Computed values

Compound & Case & Method & Remark & Result \\
\hline
adlayer of dmbd on Ru(10-11) & 1.59 nm² cell, dmbd: 2,3-dimethylbutadiene & RPBE//rev-vdW-DF2 & not checked against measurements & mean energy of adsorption per adsorbed species at 0.6 nm⁻² (more negative = stronger binding, zero = unbound) -1.06 eV; mean energy of adsorption per adsorbed species at 1.3 nm⁻² (more negative = stronger binding, zero = unbound) -0.78 eV; mean energy of adsorption per adsorbed species at 1.9 nm⁻² (more negative = stronger binding, zero = unbound) -0.78 eV; mean energy of adsorption per adsorbed species at 2.5 nm⁻² (more negative = stronger binding, zero = unbound) -0.64 eV; mean energy of adsorption per adsorbed species at 3.2 nm⁻² (more negative = stronger binding, zero = unbound) 0.03 eV; mean energy of adsorption per adsorbed species at 3.8 nm⁻² (more negative = stronger binding, zero = unbound) 0.51 eV \\
an adlayer of C6H6 on Si-terminated C54-TiSi2(111) & 1.82 nm² cell & optB88-vdW//rev-vdW-DF2 & not checked against measurements; at best metastable in rev-vdW-DF2; lies above a mixture of thinner and denser layers in rev-vdW-DF2 & mean energy of adsorption per adsorbed species at 2.8 nm⁻² (more negative = stronger binding, zero = unbound) -0.35 eV \\
NO adlayer on the Mo/Si-terminated (110) surface of tetragonal MoSi$_2$ & 1.25 nm² surface supercell & rev-vdW-DF2 & not checked against measurements; at best metastable in rev-vdW-DF2; lies above a mixture of thinner and denser layers in rev-vdW-DF2 & mean energy of adsorption per adsorbed species at 11.2 nm⁻² (more negative = stronger binding, zero = unbound) -1.84 eV \\
C6H8 (1,3-cyclohexadiene) adlayer on Rh(111) & 1.01 nm² cell, chd: 1,3-cyclohexadiene & optB88-vdW//rev-vdW-DF2 & not checked against measurements; at best metastable in rev-vdW-DF2; a forced packing, past saturation & mean energy of adsorption per adsorbed species at 5.0 nm⁻² (more negative = stronger binding, zero = unbound) -0.13 eV \\
an adlayer of AlF on Ir(111) & 1.03 nm² cell & rev-vdW-DF2 & not checked against measurements & mean energy of adsorption per adsorbed species at 1.0 nm⁻² (more negative = stronger binding, zero = unbound) -3.39 eV; mean energy of adsorption per adsorbed species at 3.9 nm⁻² (more negative = stronger binding, zero = unbound) -3.67 eV; mean energy of adsorption per adsorbed species at 7.8 nm⁻² (more negative = stronger binding, zero = unbound) -3.63 eV; mean energy of adsorption per adsorbed species at 11.6 nm⁻² (more negative = stronger binding, zero = unbound) -3.45 eV; mean energy of adsorption per adsorbed species at 12.6 nm⁻² (more negative = stronger binding, zero = unbound) -3.31 eV; mean energy of adsorption per adsorbed species at 13.6 nm⁻² (more negative = stronger binding, zero = unbound) -3.22 eV \\
an adlayer of iPr-dad on Al/Ni-terminated NiAl(110) & 1.64 nm² cell, iPr-dad: 1,4-diisopropyl-1,4-diazabutadiene & r²SCAN+rVV10//rev-vdW-DF2 & not checked against measurements; at best metastable in rev-vdW-DF2; a forced packing, past saturation & mean energy of adsorption per adsorbed species at 3.0 nm⁻² (more negative = stronger binding, zero = unbound) -0.52 eV \\
an adlayer of cod on Pt(111) & 1.69 nm² cell, cod: 1,5-cyclooctadiene & optB88-vdW//rev-vdW-DF2 & not checked against measurements; lies above a mixture of thinner and denser layers in rev-vdW-DF2 & mean energy of adsorption per adsorbed species at 2.4 nm⁻² (more negative = stronger binding, zero = unbound) -1.97 eV \\
C$_6$H$_6$* on Mo(111) & 1.55 nm² surface supercell & RPBE//rev-vdW-DF2 & not checked against measurements & mean energy of adsorption per adsorbed species at 0.6 nm⁻² (more negative = stronger binding, zero = unbound) -0.41 eV; mean energy of adsorption per adsorbed species at 1.3 nm⁻² (more negative = stronger binding, zero = unbound) -0.44 eV; mean energy of adsorption per adsorbed species at 1.9 nm⁻² (more negative = stronger binding, zero = unbound) -0.47 eV; mean energy of adsorption per adsorbed species at 2.6 nm⁻² (more negative = stronger binding, zero = unbound) -0.01 eV \\
adlayer of cod on Al-terminated θ-CuAl2(001) & 1.83 nm² cell, cod: 1,5-cyclooctadiene & rev-vdW-DF2 & not checked against measurements; the surface itself rearranges; at best metastable in rev-vdW-DF2; a forced packing, past saturation & mean energy of adsorption per adsorbed species at 4.4 nm⁻² (more negative = stronger binding, zero = unbound) 0.20 eV \\
NH$_3$* on Ni(111) & 0.85 nm² surface supercell & r²SCAN+rVV10//rev-vdW-DF2 & not checked against measurements; at best metastable in rev-vdW-DF2 & mean energy of adsorption per adsorbed species at 7.1 nm⁻² (more negative = stronger binding, zero = unbound) -0.56 eV \\